Simulation summary

Crystal  Symmetry  System  Functional  Remark  Result
PdNi6  Immm  +1.6% biaxial strain in the (010) plane  PET-OMat-S (machine-learned potential)  -  strain energy 3.226 meV/atom; direction-averaged in-plane stress σip (positive for tension) 2.648 GPa
anduoite (As2Ru)  -  -0.75% [010] uniaxial strain  DFT-PBE  -  strain energy 1.007 meV/atom; σ (uniaxial, tension positive) -2.504 GPa
trigonal N4Nb3Ru  No. 156  +1.5% (0001) biaxial strain, out-of-plane dimension fixed  MACE-MPA-0 (machine-learned potential)  doubtful: it relaxed to a cell whose proportions differ from the given one's by over 8%  strain energy 4.597 meV/atom; direction-averaged in-plane stress σip (positive for tension) 3.992 GPa
orthorhombic BaOSZn  No. 63  -1% [100] uniaxial strain  r²SCAN+D3(BJ)-ATM  -  strain energy 0.650 meV/atom; σ (uniaxial, tension positive) -1.083 GPa
monoclinic O3PbTe  No. 11  -2% [010] uniaxial strain  SevenNet-0 (machine-learned potential)  -  strain energy 1.369 meV/atom; σ (uniaxial, tension positive) -1.229 GPa
rhombohedral ordered Si0.5Ge0.3Sn0.2  No. 160  +1.5% (0001) biaxial strain, out-of-plane dimension fixed  MACE-MPA-0 (machine-learned potential)  -  strain energy 5.239 meV/atom; direction-averaged in-plane stress σip (positive for tension) 2.266 GPa
rhombohedral ordered PbS0.75Se0.25  No. 166  sheared by +4.5% between the [1-100] and [0001] axes  DFT-PBE  -  strain energy 7.119 meV/atom; tangential stress 1.794 GPa
monoclinic C2N2Nb3Ta  No. 12  (100) biaxial strain, ε = +1.5%  SevenNet-0 (machine-learned potential)  -  strain energy 5.035 meV/atom; direction-averaged in-plane stress σip (positive for tension) 4.788 GPa
PbSb2O6-type O6Sb2Sr  No. 162  (0001) biaxial strain, ε = -2.4%  DFT-PBE  -  strain energy 15.37 meV/atom; direction-averaged in-plane stress σip (positive for tension) -6.747 GPa
tetragonal ordered Si0.5Ge2.5N4  No. 82  (001) biaxial strain, ε = +1.5%  PET-MAD-S 1.6 (machine-learned potential)  -  strain energy 4.446 meV/atom; direction-averaged in-plane stress σip (positive for tension) 4.354 GPa
SiGe  P3m1  +1.5% shear strain between [1-100] and [0001]  DFT (LDA)  -  strain energy 0.709 meV/atom; tangential stress 0.725 GPa
Na2TaNbO6  R3  +1.5% shear strain between [1-100] and [0001]  DFT-PBEsol  -  strain energy 0.245 meV/atom; tangential stress 0.405 GPa
monoclinic CdMn2Te4Zn  No. 8  (001) biaxial strain, ε = +1%  MACE-MPA-0 (machine-learned potential)  -  strain energy 0.983 meV/atom; direction-averaged in-plane stress σip (positive for tension) 0.478 GPa
orthorhombic N4NbZr3  No. 65  sheared by +6.75% between the [001] and [100] axes  PET-OMAD-S (machine-learned potential)  -  strain energy 36.52 meV/atom; tangential stress 15.38 GPa
tetragonal PtS  No. 131  (100) biaxial strain, ε = -3%  GFN1-xTB (tight binding)  -  strain energy 16.97 meV/atom; direction-averaged in-plane stress σip (positive for tension) -5.136 GPa
orthorhombic IrNiSi2  No. 25  (001) biaxial strain, ε = +1%  PET-OMAD-S (machine-learned potential)  -  strain energy 2.577 meV/atom; direction-averaged in-plane stress σip (positive for tension) 3.272 GPa
rhombohedral Sb2Te3  No. 166  (0001) biaxial strain, ε = -1.5%  DFT (LDA)  -  strain energy 3.183 meV/atom; direction-averaged in-plane stress σip (positive for tension) -1.067 GPa
rhombohedral ordered Ge0.7Si0.3  No. 160  (10-10) biaxial strain, ε = -0.8%  PET-OMat-S (machine-learned potential)  -  strain energy 1.386 meV/atom; direction-averaged in-plane stress σip (positive for tension) -1.238 GPa
tetragonal B2FeZr2  No. 127  sheared by +3.6% between the [001] and [100] axes  MACE-MPA-0 (machine-learned potential)  -  strain energy 5.764 meV/atom; tangential stress 4.095 GPa
wurtzite AlN  -  (0001) biaxial strain, ε = +1%  SevenNet-0 (machine-learned potential)  -  strain energy 2.690 meV/atom; direction-averaged in-plane stress σip (positive for tension) 3.995 GPa
tetragonal ordered W0.5Mo0.5O3  No. 99  +2% (001) biaxial strain, out-of-plane dimension fixed  DFT-PBE  -  strain energy 15.57 meV/atom; direction-averaged in-plane stress σip (positive for tension) 8.741 GPa
ordered GaTe0.5Se0.5  -  freestanding sheet, uniaxially strained in-plane by +1%, normal to a shortest lattice vector  DFT-PBEsol  -  strain energy 0.557 meV/atom; uniaxial stress as force per unit width (positive for tension) 0.623 N/m
monoclinic Co2GeNi2Si3  No. 6  (100) biaxial strain, ε = -1.5%  GFN1-xTB (tight binding)  -  strain energy 2.181 meV/atom; direction-averaged in-plane stress σip (positive for tension) -1.837 GPa
monoclinic Ag2Ni3PdSn2  No. 6  +1.5% (010) biaxial strain, out-of-plane dimension fixed  SevenNet-0 (machine-learned potential)  -  strain energy 5.003 meV/atom; direction-averaged in-plane stress σip (positive for tension) 3.243 GPa